h-BN [P63/mmc], C on B's site, at the measured lattice, charge -1, atom: C with 3 N at 1.49 Å, part of the defect | r2SCAN ΔSCF (remark: such values missed their lab check) | C 1s core-level binding energy shift relative to substitutional C on the N site in charge state -1 4.03 eV | initial-state contribution to the C 1s core-level shift relative to substitutional C on the N site in charge state -1 4.28 eV | final-state component of the C 1s CLS (vs. C_N with q = -1) -0.25 eV
hydroxylated monoclinic ZrO2(-111) surface (4.5 bridging OH/nm²), C atom (bonded to 3 H and Al; C-Al 1.99 Å) of intact adsorbed AlMe2Cl, coverage 0.75 per nm² | r2SCAN ΔSCF on r2SCAN+rVV10 geometries (remark: not checked against measurements; partly dissociated, with a bond stretched by over 18%; a bond of the surface opens) | C 1s XPS chemical shift vs. gas-phase Al(CH3)2Cl (its C bonded to 3 H and Al) -1.89 eV | initial-state component of the C 1s core-level binding energy shift, referenced to C bonded to 3 H and Al in isolated gas-phase AlMe2Cl -0.55 eV | screening (final-state) component of the C 1s XPS shift relative to C bonded to 3 H and Al in free Me2AlCl molecules -1.34 eV
SiO2(101) (α-cristobalite, single SiOH: 4.9 nm⁻²), C atom (in a molecule with no bond to the surface; bonded to 3 H and N; one of 4 alike) of intact adsorbed Zr(NEtMe)4, coverage 0.61 per nm² | PBEsol ΔSCF on r2SCAN+rVV10 geometries (remark: not checked against measurements; at best metastable, as a reacted form is lower) | ΔEB(C 1s) referenced to the mean of 4 C atoms bonded to 3 H and N in gas-phase TEMAZ 0.07 eV
β-N4Si3, pair made of a substitutional Hf impurity at the Si site and a substitutional C impurity at the Si site, charge -2, atom: C with 2 N at 1.31 to 1.38 Å and 1 Si at 2.03 Å, part of the defect | r2SCAN ΔSCF (remark: such values missed their lab check) | C 1s core-level binding energy shift relative to substitutional C on the Si site in charge state 0 -4.67 eV | initial-state contribution to the C 1s core-level shift relative to substitutional C on the Si site in charge state 0 -4.55 eV | final-state component of the C 1s CLS (vs. C_Si with q = 0) -0.12 eV
bare monoclinic HfO2(001), C atom (in C5HF6O2; bonded to O and 2 C, and to O of the surface) of reacted hexafluoroacetylacetone (enol) (split into C5HF6O2 (on Hf and O) and H (on O)), coverage 0.95 per nm² | HSE06 ΔSCF on r2SCAN+rVV10 geometries (remark: not checked against measurements; the surface is metastable, as it has a lower form; other products may be lower) | chemical shift in C 1s binding energy against C bonded to O and 2 C in gaseous 1,1,1,5,5,5-hexafluoro-2,4-pentanedione (bonds of 1.23, 1.43 and 1.54 Å to heavy atoms) -0.66 eV
clean GaN(10-10) slab, C atom (bonded to O and 2 C) of intact adsorbed hexafluoroacetylacetone (enol), coverage 1.01 per nm² | HSE06 ΔSCF on r2SCAN+rVV10 geometries (remark: not checked against measurements; at best metastable, as a reacted form is lower; less sure, as electrons probably drifted into a level that the hole pulls down) | chemical shift in C 1s binding energy against C bonded to O and 2 C in gaseous 1,1,1,5,5,5-hexafluoro-2,4-pentanedione (bonds of 1.31, 1.36 and 1.52 Å to heavy atoms) -2.14 eV
clean c-TaN(100) with a distorted structure, C atom (in CF2; bonded to 2 F, and to 2 Ta of the surface) of reacted CF3 (split into CF2 (on Ta) and F (on Ta)), coverage 0.65 per nm² | RPBE ΔSCF on r2SCAN+rVV10 geometries (remark: not checked against measurements; the thin slab distorts; the surface is metastable, as it has a lower form; the slab is probably too thin, so it may be 0.4 eV off; other products may be lower) | XPS chemical shift of C 1s vs. C bonded to 4 H in CH4(g) (adsorbate-free surface work function added) -1.76 eV
bare Si(111), with adatoms and rest atoms (2×2), C atom (bonded to H and 2 C) of intact adsorbed acetylacetone (enol), coverage 0.65 per nm² | PBEsol ΔSCF on r2SCAN+rVV10 geometries (remark: not checked against measurements; the real surface's full reconstruction is left out; at best metastable, as a reacted form is lower) | ΔBE(C 1s) vs. C bonded to H and 2 C in Hacac(g) -1.24 eV
W(110) (clean surface), C atom (bonded to 3 H and C) of intact adsorbed butanal, coverage 0.88 per nm² | PBEsol ΔSCF on r2SCAN+rVV10 geometries (remark: not checked against measurements; the hole is probably overscreened in this small cell) | core-level C 1s binding-energy shift (relative to C bonded to 3 H and C in gaseous butanal, after adding the adsorbate-free surface's work function) -0.88 eV
bare anatase TiO2(101), C atom (bonded to 2 H, C and Al; one of 2 alike) of intact adsorbed AlEt3, coverage 0.86 per nm² | PBEsol ΔSCF on r2SCAN+rVV10 geometries (remark: not checked against measurements; at best metastable, as a reacted form is lower) | C 1s binding energy shift relative to C bonded to 2 H, C and Al in gas-phase triethylaluminum -1.23 eV
bare TiN(100), C atom (in CH3; bonded to 3 H, and to Ti of the surface; one of 2 alike) of the adsorbed product of the step InMe2* → InMe* + Me* (earlier: InMe3 dissociates at its bond to Me), coverage 0.86 per nm² | PBEsol ΔSCF on r2SCAN+rVV10 geometries (remark: not checked against measurements; the program warned about the relaxation's electronic state; the product may have lower forms) | C 1s CLS (ref.: C bonded to 3 H and In in InMe3 gas, WF of adsorbate-free surface added) -3.47 eV
Mo(110) (clean surface), C atom (bonded to 3 H and O; one of 3 alike) of intact adsorbed Si(nPr)(OMe)3, coverage 0.65 per nm² | PBEsol ΔSCF on r2SCAN+rVV10 geometries (remark: not checked against measurements; at best metastable, as a reacted form is lower) | core-level C 1s binding-energy shift (relative to C bonded to 3 H and O in gaseous Si(nPr)(OMe)3, a mean over 3 such atoms, after adding the adsorbate-free surface's work function) -0.77 eV
4H-SiC [P63mc], C on Si's site next to N on C's site, 4H polytype, charge -1, on the Si site with 4 C at 1.88 to 1.89 Å and the C site with 4 Si at 1.88 to 1.90 Å, atom: C with 3 C at 1.61 to 1.62 Å, part of the defect | r2SCAN ΔSCF (remark: such values missed their lab check) | C 1s core-level binding energy shift relative to the average over C sites in the perfect crystal 0.79 eV | initial-state C 1s binding-energy shift with respect to the C site average in the pristine crystal 1.37 eV | final-state relaxation contribution to the C 1s BE shift from the perfect-lattice C site average -0.58 eV
bare (100)-oriented germanium surface with asymmetric dimers in a primitive (2×2) pattern, C atom (in C6H18HfN3; bonded to 3 H and N; C-N 1.46 Å; one of 4 alike) of the adsorbed product of the step Hf(NMe2)3* → Hf(NMe2)2* + NMe2* (earlier: Hf(NMe2)4 dissociates at its bond to NMe2), coverage 0.78 per nm² | r2SCAN ΔSCF on r2SCAN+rVV10 geometries (remark: not checked against measurements; the product may have lower forms) | C 1s core-level shift (CLS) vs. C bonded to 3 H and N in gas-phase TDMAH, averaged over 8 such atoms 0.41 eV | initial-state C 1s binding energy shift vs. C bonded to 3 H and N in gas-phase Hf(NMe2)4, mean of 8 such atoms 2.08 eV | ΔEFS(C 1s) vs. ⟨C(3 H, N)⟩ over 8 atoms in Hf(NMe2)4(g) -1.67 eV
bare Ru(0001), C atom (bonded to H, O and 2 C; C-O 1.42 Å, C-C 1.52 Å) of intact adsorbed Hf(OiPr)4, coverage 0.63 per nm² | PBEsol ΔSCF on r2SCAN+rVV10 geometries (remark: not checked against measurements; a charge-transfer final state, so the main line may lie higher) | core-level C 1s binding-energy shift (relative to C bonded to H, O and 2 C in gaseous Hf(OiPr)4, after adding the adsorbate-free surface's work function) -0.31 eV
unfunctionalized (0001) face of hexagonal La2O3, C atom (in C2H6N; bonded to 3 H and N, and to La of the surface; C-N 1.45 Å, C-surface La 3.11 Å) of the adsorbed product of the step Hf(NMe2)4 → Hf(NMe2)3* + NMe2*, coverage 0.83 per nm² | PBEsol ΔSCF on r2SCAN+rVV10 geometries (remark: not checked against measurements; the product may have lower forms; a little less sure, as it converged slowly) | C 1s core-level shift (CLS) vs. C bonded to 3 H and N in gas-phase TDMAH, averaged over 8 such atoms -0.69 eV
gaseous ethanethiol (EtSH), C atom (bonded to 3 H and C), isolated molecule | all-electron r2SCAN ΔSCF on r2SCAN+rVV10 geometries | ΔBE(C 1s) vs. gas-phase CH4 (reference C bonded to 4 H) 0.06 eV
Cu(100) (clean surface), C atom (bonded to H, 2 C and Ru, and to Cu of the surface) of intact adsorbed Ru(EtCp)2, coverage 0.99 per nm² | r2SCAN ΔSCF on r2SCAN+rVV10 geometries (remark: not checked against measurements; partly dissociated, with a bond stretched by over 18%) | ΔEB(C 1s) after adding the work function Φ of the adsorbate-free surface, relative to C bound to H, 2 C and Ru in gaseous (EtCp)2Ru (1.43, 1.43 and 2.18 Å from its non-H neighbors) -0.90 eV | initial-state part of the C 1s shift (relative to C bonded to H, 2 C and Ru in gaseous Ru(EtCp)2, 1.43, 1.43 and 2.18 Å from its heavy neighbours, after adding the adsorbate-free surface's work function) 1.61 eV | final-state (screening) part of the C 1s shift (relative to C bonded to H, 2 C and Ru in gaseous Ru(EtCp)2, 1.43, 1.43 and 2.18 Å from its heavy neighbours, after adding the adsorbate-free surface's work function) -2.51 eV
clean Cu2O(111) slab, C atom (bonded to O and Mo, and to O and 2 Cu of the surface) of intact adsorbed Mo(CO)6, coverage 0.81 per nm² | PBEsol ΔSCF on r2SCAN+rVV10 geometries (remark: not checked against measurements; another termination may be more stable; the surface is metastable, as it has a lower form; partly dissociated, with a bond stretched by over 18%; includes a rearrangement of the slab; a bond of the surface opens; less sure, as electrons probably drifted into a level that the hole pulls down) | C 1s CLS relative to the C bonded to O and Mo in gas-phase molybdenum hexacarbonyl -1.04 eV
hydroxylated α-Al2O3(1-102) substrate with 4.1 × 10¹⁴ terminal and 4.1 × 10¹⁴ bridging OH groups per cm², C atom (in C2H6Al; bonded to 3 H and Al) of reacted AlMe3 (split into C2H6Al (on Al and O) and CH3 (on Al)), coverage 0.82 per nm² | PBEsol ΔSCF on r2SCAN+rVV10 geometries (remark: not checked against measurements; other products may be lower) | C 1s photoelectron binding-energy shift ΔEb, taking C bonded to 3 H and Al in gaseous (CH3)3Al as zero -1.01 eV
bare Ir(111), C atom (in C14H17Ru; bonded to H and C, and to 2 Ir of the surface) of reacted Ru(EtCp)2 (split into C14H17Ru (on Ir) and H (on Ir)), coverage 0.98 per nm² | r2SCAN ΔSCF on r2SCAN+rVV10 geometries (remark: not checked against measurements; other products may be lower) | core-level C 1s binding-energy shift (relative to C bonded to H, 2 C and Ru in gaseous Ru(EtCp)2, the lower in binding energy of 2 such, after adding the adsorbate-free surface's work function) -0.56 eV | initial-state part of the C 1s shift (relative to C bonded to H, 2 C and Ru in gaseous Ru(EtCp)2, the lower in binding energy of 2 such, after adding the adsorbate-free surface's work function) 2.30 eV | final-state (screening) part of the C 1s shift (relative to C bonded to H, 2 C and Ru in gaseous Ru(EtCp)2, the lower in binding energy of 2 such, after adding the adsorbate-free surface's work function) -2.86 eV
zinc-blende AsB, pair made of a substitutional C impurity at the As site and a substitutional C impurity at the As site, charge 0, atom: C with 4 B at 1.59 to 1.79 Å, part of the defect | HSE06 ΔSCF on r2SCAN geometries (remark: such values missed their lab check; one k-point can split like atoms by about 0.3 eV) | C 1s core-level binding energy shift relative to substitutional C on the As site in charge state -1 0.57 eV
clean InP(110) slab, C atom (in C2H6In; bonded to 3 H and In; C-In 2.23 Å) of reacted InMe3 (split into C2H6In (on In and P) and CH3 (on P)), coverage 0.68 per nm² | HSE06 ΔSCF on r2SCAN+rVV10 geometries (remark: not checked against measurements; other products may be lower) | C 1s binding energy shift with respect to C bound to 3 H and one In in gaseous trimethylindium -1.21 eV
bare C54-TiSi2(001), C atom (bonded to H and 2 C; one of 4 alike) of intact adsorbed benzotriazole, coverage 0.64 per nm² | r2SCAN ΔSCF on r2SCAN+rVV10 geometries (remark: not checked against measurements; the thin slab distorts; the surface is metastable, as it has a lower form) | core-level C 1s binding-energy shift (relative to C bonded to H and 2 C in gaseous benzotriazole, a mean over 4 such atoms, after adding the adsorbate-free surface's work function) -2.01 eV | initial-state part of the C 1s shift (relative to C bonded to H and 2 C in gaseous benzotriazole, a mean over 4 such atoms, after adding the adsorbate-free surface's work function) 0.04 eV | final-state (screening) part of the C 1s shift (relative to C bonded to H and 2 C in gaseous benzotriazole, a mean over 4 such atoms, after adding the adsorbate-free surface's work function) -2.05 eV